r2SCAN meta-GGA run on Ti6C4Sb (Cmcm) finished: ε_2 at 0.5 eV excluding the intraband (Drude) term = 60, ε_2 at 0.75 eV excluding the intraband (Drude) term = 38, ε_2 at 1 eV excluding the intraband (Drude) term = 26, ε_2 at 1.25 eV excluding the intraband (Drude) term = 21, ε_2 at 1.5 eV excluding the intraband (Drude) term = 19, ε_2 at 2 eV excluding the intraband (Drude) term = 17
r2SCAN meta-GGA run on Rh3Se2 (C2/c) finished: ε_2 at 3 eV excluding the intraband (Drude) term = 18, ε_2 at 5 eV excluding the intraband (Drude) term = 4.8
r2SCAN meta-GGA run on SrNi6Ga12 (R-3m) finished: ε_2 at 3 eV excluding the intraband (Drude) term = 18, ε_2 at 5 eV excluding the intraband (Drude) term = 8.3
r2SCAN meta-GGA run on TiMoB3 (Cmcm) finished: ε_2 at 0.5 eV excluding the intraband (Drude) term = 56, ε_2 at 0.75 eV excluding the intraband (Drude) term = 53, ε_2 at 1 eV excluding the intraband (Drude) term = 41, ε_2 at 1.25 eV excluding the intraband (Drude) term = 38, ε_2 at 1.5 eV excluding the intraband (Drude) term = 31, ε_2 at 2 eV excluding the intraband (Drude) term = 22
r2SCAN meta-GGA run on NbPdPt (Imm2) finished: ε_2 at 0.5 eV excluding the intraband (Drude) term = 33, ε_2 at 0.75 eV excluding the intraband (Drude) term = 26, ε_2 at 1 eV excluding the intraband (Drude) term = 24, ε_2 at 1.25 eV excluding the intraband (Drude) term = 25, ε_2 at 1.5 eV excluding the intraband (Drude) term = 22, ε_2 at 2 eV excluding the intraband (Drude) term = 22
r2SCAN meta-GGA run on Ba2Pt4CuSb3 (P-4m2) finished: ε_2 at 3 eV excluding the intraband (Drude) term = 8.6, ε_2 at 5 eV excluding the intraband (Drude) term = 6.6
r2SCAN meta-GGA run on LuCu6O8 (Fm-3m) finished: ε_2 at 0.5 eV excluding the intraband (Drude) term = 12, ε_2 at 0.75 eV excluding the intraband (Drude) term = 7.1, ε_2 at 1 eV excluding the intraband (Drude) term = 9.1, ε_2 at 1.25 eV excluding the intraband (Drude) term = 7.9, ε_2 at 1.5 eV excluding the intraband (Drude) term = 6.1, ε_2 at 2 eV excluding the intraband (Drude) term = 4.7
r2SCAN meta-GGA run on MgIrIn4 (I4/mcm) finished: ε_2 at 3 eV excluding the intraband (Drude) term = 19, ε_2 at 5 eV excluding the intraband (Drude) term = 6.6